Calculated properties

CoAgAl3 [P3m1, #156], Sn_Al (8-fold site), 1 in 18; r2SCAN+SOC; substitution energy E_sub: 0.59 eV
Pd3Cu7 [C2/m, #12], (100) surface plane, 12.9 Å film; r²SCAN; work function Φ: 4.44 eV
WSnS3Te [Imm2, #44], (110) surface plane, 10.5 Å film; vdW-DF2; mean density of states in a window of roughly ±0.2 eV centred on EF: 0.226 states/eV per atom
Mn5FeC2 [Pmn21, #31]; MACE-MPA-0 (machine-learned potential); enthalpy of formation: -0.12 eV atom⁻¹
Ti4MoCo3 [P4/mmm, #123], (110) surface plane, 8.5 Å film; r2SCAN+rVV10; surface energy per unit area: 2.38 J/m^2
Cs2RuCl6 [Fm-3m, #225], (110) surface plane, 7.2 Å film; r²SCAN; highest spin magnetic moment among all atomic sites: 1.450 Bohr magnetons
VRuCoGa [F-43m, #216]; OFR2 (remark: doubtful: it includes the strain energy of another functional's geometry); enthalpy of formation: -0.36 eV atom⁻¹
Mg2VI6 [P-31m, #162]; PBEsol+DMFT; largest paramagnetic-state d-shell local moment at long times: 3.015 Bohr magnetons; maximum short-time (τ = 0) d-shell moment: 3.103 Bohr magnetons
TiMo5IrAg [Pmm2, #25], Pt_Ag, 1 in 4; r²SCAN; unit-cell parameter a: 4.997 Å; lattice constant b: 5.009 Å; c-axis length: 4.975 Å; mean dopant–neighbour distance over the 12 closest atoms: 2.792 Å; ΔV_atom/V_atom: -0.318 %
SrRuIrGa2 [I-4m2], neutral Ru-on-Ir antisite, 25-atom cell; HSE06; mean density of states in a window of roughly ±0.4 eV centred on EF: 0.618 states/eV per atom
MgTl2MnF6 [Fm-3m, #225], Cl_F, 1 in 18; GGA-PBEsol; total magnetic moment per cell: 15 Bohr magnetons; highest spin magnetic moment among all atomic sites: 4.366 Bohr magnetons
HfNb6Mo2 [C2/m], (100) surface, 9.8 Å film; GGA-PBEsol; mean density of states in a window of roughly ±0.2 eV centred on EF: 1.186 states/eV per atom
Ti5Nb [Amm2, #38]; r2SCAN+SOC; mean density of states in a window of roughly ±0.2 eV centred on EF: 1.189 states/eV per atom
CaLaRh2 [P4/mmm]; MGGAC; mean density of states in a window of roughly ±0.4 eV centred on EF: 0.414 states/eV per atom
MgHgTe2 [Pmn21, #31]; GGA-PBEsol; isotropic aggregate VS: 1.468 km s⁻¹; elastic Debye temperature θD: 151.8 K
LiAlSe2 [I-42d], neutral Al vacancy, 32-atom cell; LDA; total magnetic moment per cell: 0.998 Bohr magnetons; highest spin magnetic moment among all atomic sites: 0.350 Bohr magnetons
TaZn8 [I4/mmm, #139], (100) surface plane, 8.2 Å film; r²SCAN; surface energy per unit area: 0.97 J/m^2
Ir4RhAl5 [P4/mmm, #123]; PET-OMat-S (machine-learned potential); enthalpy of formation: -0.98 eV atom⁻¹
CoCu4, (0001) film, about 10 Å thick ({111} on the underlying cubic axes); HSE03; magnetization M: 0.39 Bohr magnetons per atom
Ba4Mg5Y [P4/mmm, #123], (110) surface plane, 8.7 Å film; HSE06; mean density of states in a window of roughly ±0.2 eV centred on EF: 0.982 states/eV per atom
Ba2CuSi2O7 [P-421m, #113], S_O (site 1 of 3), 1 in 28; r²SCAN; substitution energy E_sub: 4.39 eV
SrPtAuAl5 [Imm2, #44], (100) surface plane, 8.2 Å film; r²SCAN; surface energy per unit area: 1.24 J/m^2
gamma-InSe [R3m, #160], Si_Se (site 2 of 2), 1 in 14; HSE12; theoretical largest spacing between adjacent energy levels near the Fermi level: 0.952 eV; theoretical highest occupied to lowest unoccupied eigenvalue gap: 0.952 eV; vs observed: undoped InSe (rhombohedral, R3m): band gap 1.32 eV (indirect)
Ga4Ge4TeS3 [Pm, #6]; HSE06+D3(BJ); theoretical electronic band gap: 0.90 eV